DFT results

The ligand transfer O* + SO2Cl2 → O-SO2Cl* + Cl*, which hands Cl to a top Ga atom (originally bonded to 3 O) on bare β-Ga2O3(010) (1.37 nm² cell) was studied in RPBE//r²SCAN+rVV10 (remark: not checked against measurements; the surface is metastable, as it has a lower form), where its activation barrier (from the adsorbed state) equals 0.53 eV, its transition-state energy (relative to the separated reactants) equals 0.64 eV, its reverse barrier equals 2.91 eV and its overall barrier (largest rise from any state to a later one) equals 0.64 eV.
The reaction CoCp2 → C10H9Co* + H* (by C-H scission; CoCp2 = bis(cyclopentadienyl)cobalt) on clean cobalt (0001) surface (surface cell area 0.84 nm²) was studied in r²SCAN+rVV10 (remark: this method missed its lab check on barriers; crowded by its periodic images; the adsorbed molecule has a nearly broken bond), where its activation barrier (from the adsorbed state) equals 0.87 eV.
The etch step *Hf + *NH2 + HCl(g) + H2O(g) → *Hf-Cl + H2O(g) + NH3(g) (HCl turning NH2 into NH3, with H2O as the proton's relay) on aminated monoclinic HfO2 (001), bearing 3.8 bridging NH2 per nm² and 3.8 bridging OH per nm² (1.06 nm² supercell) was studied in r²SCAN+rVV10 (remark: not checked against measurements; a barrierless path may exist; a lower path may exist; the barrier may be largely the molecule's release from another site; the surface is metastable, as it has a lower form), where its activation barrier (from the adsorbed state) equals 0.43 eV, its transition-state energy (relative to the separated reactants) equals -0.77 eV and its reverse barrier (from the adsorbed products) equals 1.08 eV.
Within HSE06-D3(BJ)//r²SCAN+rVV10, the reaction O-TiCl3* + H2O → O-TiCl2(OH)* + HCl (co-reactant's ligand exchange; following O-H* + TiCl4 → O-TiCl3* + HCl; the grafted Ti is bonded to one O and one OH of the surface) on amorphous InGaZnO4 with 6.9 OH/nm² (1.16 nm² supercell) (remark: r2SCAN+rVV10 missed its lab check on barriers; one patch of a glass that a learned potential made) is found to have an activation barrier (from the adsorbed state) of 0.60 eV, a transition-state energy (relative to the separated reactants) of -0.10 eV, a reverse barrier (from the adsorbed products) of 0.21 eV and an overall barrier (largest rise from any state to a later one, desorption included) of 0.78 eV.
The reaction Mo(NtBu)2(NMe2)2 → C12H29MoN4* + H* (by C-H scission; Mo(NtBu)2(NMe2)2 = bis(tert-butylimido)bis(dimethylamido)molybdenum) on clean ruthenium (0001) surface (surface cell area 1.57 nm²) was studied in optB88-vdW//r²SCAN+rVV10 (remark: r2SCAN+rVV10 missed its lab check on barriers), where its activation barrier (from the adsorbed state) equals 0.48 eV and its transition-state energy (relative to the separated reactants) equals -2.87 eV.
Within HSE06-D3(BJ)//r²SCAN+rVV10, the ligand transfer F* + Al(CH3)3 → CH3* + AlF(CH3)2, which hands CH3 to a top Si atom (originally bonded to 3 O and 1 F) on a-SiO2 surface, F surface density 4.1 nm⁻² (1.45 nm² supercell) (remark: r2SCAN+rVV10 missed its lab check on barriers; one patch of a glass that a learned potential made) is found to have an activation barrier (from the adsorbed state) of 0.92 eV, a transition-state energy (relative to the separated reactants) of 0.25 eV, a reverse barrier (from the adsorbed products) of 1.66 eV and an overall barrier (largest rise from any state to a later one, desorption included) of 0.92 eV.
Within ωB97M-V//r²SCAN+rVV10, the reaction Si2H6(g) + H* → SiH3* + SiH4(g) (exchange with a surface group; the molecule's Si atom gives one of its own H atoms to the leaving group, and takes the surface's) at a surface Si atom on H-covered Si(001)-2×1, strained by −3.0% in its plane (2.22 nm² cell) (remark: not checked against measurements) is found to have an activation barrier (from the adsorbed state) of 1.87 eV, a transition-state energy (relative to the separated reactants) of 1.43 eV, a reverse barrier (from the adsorbed products) of 1.94 eV and an overall barrier (largest rise from any state to a later one, desorption included) of 1.87 eV.
The reaction MoO2Cl2 → MoOCl2* + O* at a full inhibitor layer of HCOOH (bound by HCOOH → CHO2* + ½ H2; 7.2 per nm²) on clean molybdenum (110) surface (surface cell area 1.54 nm²) was studied in rev-vdW-DF2//r²SCAN+rVV10 (remark: not checked against measurements; from a constrained structure, not a true saddle; the adsorbed precursor is ionized, so this holds only at about one per cell), where its activation barrier (from the adsorbed state) equals 0.60 eV.
Within rev-vdW-DF2//r²SCAN+rVV10, the ligand transfer F* + BCl3 → Cl* + BFCl2, which hands Cl to a top Al atom (originally bonded to 3 O and 3 F; already with 2 Cl in place of as many F) on fluorinated α-Al2O3(0001), θ(F) = 15.3 nm⁻² (1.37 nm² supercell) (remark: r2SCAN+rVV10 missed its lab check on barriers; a lower path may exist; a surface atom is also pulled from its site; this method's largest rise lies between other states) is found to have an activation barrier (from the adsorbed state) of 1.60 eV, a transition-state energy (relative to the separated reactants) of 1.31 eV, a reverse barrier (from the adsorbed products) of 0.49 eV and an overall barrier (largest rise from any state to a later one, desorption included) of 1.76 eV.
Within optB88-vdW//r²SCAN+rVV10, the reaction EtOH → C2H5O* + H* (by C-H scission; EtOH = ethanol) on bare Cu(111) (0.88 nm² cell) (remark: r2SCAN+rVV10 missed its lab check on barriers) is found to have an activation barrier (from the adsorbed state) of 1.40 eV and a transition-state energy (relative to the separated reactants) of 0.87 eV.
Within r²SCAN+rVV10, the reaction O-H* + MoF6 → O-MoF5* + HF on amorphous WO3 with 4.1 OH/nm² (model of the native oxide on W) (surface cell area 1.46 nm²) (remark: this method missed its lab check on barriers; one patch of a glass that a learned potential made) is found to have an activation barrier (from the adsorbed state) of 0.86 eV and a transition-state energy (relative to the separated reactants) of 0.33 eV.
The etch step (*Ge)2(*GeCl)GeCl + Cl(g) → (*Ge)2GeCl2 + *GeCl• (Cl• breaking the Ge-Ge dimer bond) on Ge(100)-(2×1), with one Cl on each dimer atom (1.28 nm² cell) was studied in r²SCAN+rVV10 (remark: this method missed its lab check on barriers; no saddle was found; semilocal DFT tends to lower or remove radicals' barriers), where its activation barrier (from the start of the path) equals 0.00 eV.